crystal & space group & system & functional & remark & result \\
\hline
quartz (SiO2) & P3_221 & oxygen self-interstitial (O_{i}), total spin moment of 1 μB in the -1 charge state and 0 μB in the -2 charge state, with a metastable structure in the -1 charge state & HSE06 & such values missed their lab check & spectral width of the emission at T = 0 K (e⁻ capture, initial q = -1) 0.72 eV; photoluminescence linewidth at 0 K for recombination of a valence-band hole with the defect in charge state -2 0.64 eV \\
tetragonal BaTiO3 & - & phosphorus substitutional on titanium (P_{Ti}) & r2SCAN with HSE06 band edges + a hydrogenic model with r2SCAN's band mass & the perfect host is probably unstable at 0 K; the host's gap is unsure; this method missed its lab check & (0/+) charge transition level above the VBM 3.31 eV; donor ionization energy (0/+) 0.00 eV \\
Pca2_1 HfO2:(La,Gd) with 6.25% La and 6.25% Gd on the cation sublattice and 3.12% charge-compensating V_O on the O sublattice & - & zero external stress, one Hf28La2Gd2O62 SQS supercell, one domain, index 1 for the long axis and 3 for the polar axis, pointing along P relative to fluorite & PBEsol & not checked against measurements & d33 -1.4 pm/V; d31 1.9 pm/V; d32 -2.7 pm/V; d15 1.7 pm/V; d24 14.7 pm/V; d33,f of a substrate-clamped film along the c axis -1.75 pm/V \\
TiN (100), bare & - & reaction [C6H6N]* + MoOF4 → F* + [C6H6N]MoOF3* at a full inhibitor layer of aniline (bound by aniline → C6H6N* + ½ H2; 4.5 per nm²), surface cell area 1.78 nm², p = 10 Pa & transition-state theory on rev-vdW-DF2//r2SCAN+rVV10 & not checked against measurements; from a constrained structure, not a true saddle; the adsorbed precursor is ionized, so this holds only at about one per cell; the top may be a constrained point on the way into the layer; with estimated vibrations & log10 of the surface reaction rate constant relative to the adsorbed state, k in s⁻¹, T = 400 °C -0.7 \\
gaseous W(PH3) & - & name: (phosphine)tungsten & PBE0-D3(BJ)//ωB97X-D3(BJ) & not checked against measurements; a ground state's spin is unsure; the neutral has a lower form & vertical electron affinity 0.44 eV; adiabatic electron affinity EA_ad (anion undergoes rearrangement) 2.17 eV \\
In-Ga-O in the amorphous phase (In:Ga at. ratio 3:1) & - & In atom (bonded to 6 O; 3.98 Å from the defect) at an O vacancy (charge 0; the missing O was bonded to 3 In and 1 Ga; nearest metals Ga at 1.5 Å, In at 1.8 Å, In at 2.4 Å, In at 3.3 Å and Ga at 3.3 Å) & r2SCAN & not checked against measurements; a learned potential made the glass; with the core hole its sign may differ & initial-state chemical shift of the In 1s binding energy from its mean in the defect-free film -0.29 eV; defect-induced initial-state shift in the In 1s binding energy of the same atom -0.11 eV \\
product-side complex on the gas-phase abstraction pathway from MoF6 + H to MoF5 + HF & - & spin doublet & PW6B95-D3(BJ)//ωB97X-D3(BJ) & not checked against measurements & ΔH(298 K) relative to separated reactants -240.6 kJ/mol \\
clean tungsten (110) surface & - & reaction Ru(cymene)(chd) → RuC16H20* + H* + H* (in which further bonds part too; Ru(cymene)(chd) = (1,3-cyclohexadiene)(p-cymene)ruthenium), surface cell area 1.13 nm² & r2SCAN+rVV10 & this method missed its lab check on barriers; crowded by its periodic images; from a constrained structure, not a true saddle; the adsorbed molecule has a nearly broken bond & activation barrier from the adsorbed state 0.84 eV \\
α-Al2O3 & R-3c & defect pair of a copper interstitial and a carbon substitutional on oxygen (Cu_{i}–C_{O}), q = -1, point group C1 & r2SCAN & - & average distance between the defect C atom and 3 neighboring Al atoms 1.887 Å; net spin magnetic moment 0 Bohr magnetons \\
ScPd2Ga & Fm-3m & r2SCAN structure & LAK + Boltzmann transport with a constant mean free path & not checked against measurements; the lattice has imaginary phonons at 295 K in one or more functionals & [ρ(B) − ρ(0)]/ρ(0) (orbital, B ⊥ J, mean of three axes, Bλ = 100 T nm) 0.90 %; [ρ(B) − ρ(0)]/ρ(0) (orbital, B ⊥ J, mean of three axes, Bλ = 1000 T nm) 26 %; orbital LMR at B × MFP = 100 T nm (mean of three axes) 0.28 %; orbital LMR at B × MFP = 1000 T nm (mean of three axes) 7.8 % \\
CH3OH* ⟶ CH2OH* + H* at the Si-terminated (011) facet of IrSi (lattice constants b < a < c) & - & - & rev-vdW-DF2 & - & TS C···H distance (bond cleavage) 1.46 Å; magnitude of the imaginary vibrational wavenumber at the saddle point, slab kept rigid 930 cm^-1; Bader charge on the adsorbate in the transition state (net) -0.11 e; ZPVE correction to the forward barrier height -0.15 eV \\
a-InGaZnO (In:Ga:Zn = 1:1:2) & - & O atom (bonded to 2 In, 1 Ga and 1 Zn; 2.45 Å from the defect) at an O vacancy holding one H (charge +1; as H on metal; the missing O was bonded to 1 In, 1 Ga and 2 Zn; nearest metals Zn at 1.6 Å, In at 2.0 Å, Ga at 2.5 Å, Zn at 3.1 Å and Zn at 3.3 Å) & r2SCAN & not checked against measurements; a learned potential made the glass; includes a lasting rearrangement of the glass; without the cell's charged background, about 0.2 eV higher per unit of positive charge; with the core hole its sign may differ & initial-state chemical shift of the O 1s binding energy from its mean in the defect-free film -0.15 eV; defect-induced initial-state shift in the O 1s binding energy of the same atom 0.07 eV \\
loss of one H atom from adsorbed CHCHCHCHC to the surface, forming CCHCHCHC* and H*, on Al-terminated CuAl2(001) (θ phase) & - & - & harmonic transition-state theory on rev-vdW-DF2 & this method missed its lab check on barriers & log10 k_fwd (s⁻¹) at 200 °C 5.4; log10 k_fwd (s⁻¹) at 300 °C 6.8; log10 k_fwd (s⁻¹) at 400 °C 7.8; log10 of the backward rate constant in site⁻¹ s⁻¹ at 300 °C and unit coverages 6.7 \\
monoclinic ZrO2 & P2_1/c & defect pair of a nitrogen substitutional on oxygen and a chlorine substitutional on oxygen (N_{O}–Cl_{O}), defect charge 0, O sites with CN = 3 (host O–Zr 2.05–2.16 Å) and CN = 4 (host O–Zr 2.15–2.27 Å) & r2SCAN & such values missed their lab check & initial-state ΔEB(O 1s) w.r.t. perfect crystal (one atom at r = 3.9 Å from defect center, 2nd highest value of 3 site types at this r) -0.04 eV; initial-state O 1s BE shift vs. pristine bulk (one atom at 3.9 Å from the defect center, highest-valued of 3 distinct environments there) 0.04 eV; initial-state shift in O 1s core-electron binding energy (ΔCEBE) from its perfect-crystal value, for a single atom 4.5 Å from the defect center 0.21 eV; initial-state shift in O 1s core-electron binding energy (ΔCEBE) from its perfect-crystal value, for a single atom 4.7 Å from the defect center 0.22 eV; initial-state shift in O 1s core-electron binding energy (ΔCEBE) from its perfect-crystal value, for a single atom 5.3 Å from the defect center 0.40 eV \\
rutile TiO2 with 2 Ti replaced by Al and 1 oxygen vacancy in a supercell of 8 formula units & - & (100) film, biaxial strain ε = +1%, minimum-energy configuration among those sampled, P1, ideal rutile coordinate system & PBEsol & the same calculation in PBEsol on the r2SCAN+rVV10 structure missed its lab check & electronic contribution to the permittivity along a 5.45; ion-clamped dielectric constant along b 5.56; optical-frequency dielectric constant for E ∥ c 6.46 \\
interstitial O2 in amorphous In-Zn-O (In:Zn = 2:1) & - & at a site beside a void where it rests at charge 0 as a triplet O2 molecule, with O bonded to Zn at 2.20 Å, and O bonded to Zn at 2.22 Å, Fermi level at the conduction band minimum, against O2 gas & HISS & a learned potential made the glass; not checked against measurements, and a related check on crystals missed; without dispersion; one site in one model & charged-state formation energy (q = 0) 1.44 eV; charged-state formation energy (q = -2) -1.18 eV \\
polar orthorhombic (Pca21) Hf0.5Zr0.5O2 with Gd on 12.5% of the cation sites and compensating vacancies on 3.12% of the O sites & - & (111) film at 0% biaxial strain, one quasi-random Hf14Zr14Gd4O62 cell & r2SCAN+rVV10 & - & effective coordination of Gd atoms 6.8; average bond length lav of Gd 2.321 Å; effective coordination of Hf atoms 6.5; average bond length lav of Hf 2.123 Å; effective coordination of Zr atoms 6.6; average bond length lav of Zr 2.145 Å \\
intermetallic Li2RhGa & F-43m & - & r2SCAN & not checked against measurements & Ga p contribution to the projected density of states at the Fermi level 40 % \\
elementary step SiF3* → SiF2* + F* on the Ru/Si-terminated (110) surface of RuSi in the CsCl structure type & - & - & optB88-vdW//rev-vdW-DF2 & the same calculation in rev-vdW-DF2 missed its lab check & activation energy from the adsorbed reactant 0.81 eV \\
Cu & Fm-3m & cleavage along a (111) plane doped with P at Cu sites, 4.52 P atoms/nm² (1 per 4 primitive surface cells), charge-neutral supercell, cleaved between atomic layers 2.06 Å apart & PBEsol on rescaled r2SCAN geometries & not checked against measurements & change in the work of rigid separation from the pure host value, per phosphorus atom -0.83 eV; rigid-block cohesive strength estimated at the separation of maximum traction in r2SCAN 20.2 GPa; peak traction change Δσ_max/σ_max,0 relative to the pure crystal (estimated at the r²SCAN peak opening) -14.9 % \\
the gas-phase ion-pair formation e⁻ + InH2(NEt2) → InH(NEt2)⁺ + H⁻ + e⁻ & - & - & B2GP-PLYP-D3(BJ)//ωB97X-D3(BJ) & not checked against measurements & thermochemical threshold at 0 K 8.39 eV \\
polar orthorhombic (Pca21) Hf0.5Zr0.5O2 with La on 3.12% of the cation sites, Sc on 3.12% of the cation sites and compensating vacancies on 1.56% of the O sites & - & stress-free, one quasi-random Hf15Zr15LaScO63 cell, single domain, axis 1 the long one and 3 along the polarization as counted from fluorite & LDA & not checked against measurements & elastic constant C11 395 GPa; elastic constant C22 379 GPa; elastic constant C33 373 GPa; elastic constant C23 127 GPa; elastic constant C13 129 GPa; elastic constant C12 160 GPa \\
clean Si0.75Ge0.25(001)-(2×1) strained to Si (−1.0%) & - & reaction SiH3CH3(g) → SiH2CH3* + H* (dissociative adsorption; SiH2CH3 goes to the Ge atom and H to the Si atom) at the two atoms of one dimer (bare Si and bare Ge), 2.36 nm² supercell & r2SCAN+rVV10 & one random arrangement of the alloy & ZPE correction to the activation barrier, relative to the adsorbed state -0.02 eV; ΔE_ZPE of the TS with respect to the separated reactants 0.00 eV; ZPE correction to the adsorption energy of the unreacted adsorbed state 0.02 eV; zero-point energy correction to the reaction energy from the separated reactants to the product 0.04 eV \\
reaction N2H(g) + e⁻ → N⁺(g) + NH⁻(g) + e⁻ & - & parent molecule: diazenyl radical & CCSD(T)//ωB97X-D3(BJ) & not checked against measurements; the neutral has a lower form & thermochemical threshold at 0 K 20.03 eV \\